* H-doped Σ19 (116)[1$\bar{1}$0] symmetric tilt grain boundary of bcc Mo, 1.63 solute atoms per nm²: r²SCAN (remark: this method missed its lab check) segregation energy from its most stable site in bulk Mo (negative if bound) (most stable site) -0.98 eV